| Crystal | Symmetry | Case | Theory | Remark | Result |
|---|---|---|---|---|---|
| CuS₂C₂O₆F₆ | P1̄ | isolated sheet, 2-layer stack | r2SCAN+D3(BJ) | - | magnetic moment 0.06 μ_B/atom |
| Ni₄Co₂Zr | I4/mmm | (101) slab, 7.3-Å-thick slab | EAM (force field) | - | surface energy per unit area 2.10 J/m² |
| Al3NP2 | P3m1 | neutral P vacancy (site 1 of 4), 48-atom cell | LAK | doubtful | total spin moment ms of the cell 0.498 Bohr magnetons; largest atomic spin magnetic moment 0.029 Bohr magnetons |
| ZnCu₂Sc₃ | P4/mmm | - | r²SCAN | - | lattice parameter a 3.256 Å; unit-cell parameter c 9.928 Å |
| Rh₃IrV₁₂ | Fm3̄ | - | MACE-MPA-0 (machine-learned potential) | - | isotropic shear modulus μ (Hill approximation) 85.30 GPa; VRH-averaged elastic modulus E 224.7 GPa; max. Γ phonon freq. (computed cell) 208.1 cm^-1; mixing energy relative to V₃Ir and V₃Rh in the Pm3̄n structure -0.849 meV/atom; Voigt-Reuss-Hill Poisson ratio ν_VRH 0.317; isotropic aggregate VP 6.086 km s⁻¹ |
| Sn₄AuNi₂ | R3̄m | gold-site indium (InAu), 1 out of 4 | HSE12 | - | average DOS within approximately ±0.4 eV of the Fermi level 0.292 states/eV per atom |
| Ag2CrO2 | P-3m1 | (10-10) surface, 10.1 Å film | CHGNet 0.3.0 (machine-learned potential) | - | surface energy per unit area 0.72 J/m² |
| CsK2InF4 | Cm | - | GGA-PBEsol | - | bulk modulus B 19 GPa |
| Hg₃Cs₂Ge₂S₈ | P1̄ | (110) slab, 8.0-Å-thick slab | HSEsol | - | calculated minimum direct band gap 2.933 eV |
| Al₂Mg₃Se₆ | R3 | neutral interstitial aluminum (Alᵢ), simulation box of 33 atoms | LDA | - | calculated largest gap near EF 0.943 eV; calculated occupied-unoccupied gap 0.000 eV |
| Bi₅PtSr₈ | I4̄ | neutral strontium vacancy (VSr) (9-fold site), 28-atom supercell, referenced to the pure elements | PET-MAD-S 1.6 (machine-learned potential) | - | formation energy 2.90 eV |
| ordered In₀.₆Ga₀.₄P | Imm2 | (100) slab, 8.0-Å-thick slab | r²SCAN | - | ionisation energy 5.50 eV |
| Ti3AgCu4 | Pmm2 | Ni substituting for Ag, 1 in 4 | HSE12s | - | average DOS within approximately ±0.4 eV of the Fermi level 0.605 states/eV per atom |
| PtRh₂ | P3̄m1 | - | TM | - | average DOS within approximately ±0.2 eV of the Fermi level 1.565 states/eV per atom; Fermi-surface average of vF 4.167 10⁵ m/s |
| Ti₄O₅ | I4/m | (001) slab, 6.2-Å-thick slab | r²SCAN | - | calculated energy gap 0.00 eV |
| ScHfTaO6 | P42nm | (100) surface, 7.2 Å film | MACE-MPA-0 (machine-learned potential) | - | surface energy per unit area 1.07 J/m² |
| B₅P₂As₂Sb | R3m | - | HSE06 | - | calculated largest gap near EF 0.947 eV; calculated occupied-unoccupied gap 0.947 eV |
| ZnHg4Se2Te3 | Cm | - | GGA-PBEsol | - | enthalpy of formation -0.25 eV per atom |
| ordered Sn₀.₅Ge₀.₅S₀.₂₅Te₀.₇₅ | Pm | neutral germanium-on-tin antisite (GeSn) (2-fold site), simulation box of 32 atoms | N12-SX | - | calculated largest gap near EF 0.830 eV; calculated occupied-unoccupied gap 0.830 eV |
| L12 FePd3 | Pm-3m | Zr substituting for Fe, 1 in 8 | HSE06 | - | average DOS within approximately ±0.4 eV of the Fermi level 0.375 states/eV per atom; degree of spin polarisation around EF -27.16 %; largest atomic spin magnetic moment 3.864 Bohr magnetons |
| CuTiZr | P4/nmm | (100) slab, 4.6-Å-thick slab | r²SCAN | - | surface energy per unit area 2.10 J/m² |
| Ru4GeSi3 | P4/mmm | In substituting for Ge, 1 in 4 | PET-OMAD-S (machine-learned potential) | - | substitution energy E_sub 0.93 eV |
| Ni₂Se₃ | R3̄c | (101̄1) slab, 5.0-Å-thick slab | GGA-PBEsol | - | average DOS within approximately ±0.2 eV of the Fermi level 0.732 states/eV per atom |
| ZrRb₂Cl₂I₄ | C2/m | (001) slab, 6.4-Å-thick slab | r²SCAN | - | average nearest-neighbor distance 2.842 Å; film thickness t from the outermost nuclear positions 3.543 Å; minimum atomic pair distance r_min 2.447 Å |